DFT results

rhombohedral YOF (R-3m), Br on F's site
functional: DFT (r2SCAN)
nearest-neighbour Br–O distance, charge state +2: 2.03 angstrom
Δr(Br) from the lattice site, q = +2: 1.97 angstrom
nearest-neighbour Br–O distance, charge state +1: 2.50 angstrom
Δr(Br) from the lattice site, q = +1: 0.35 angstrom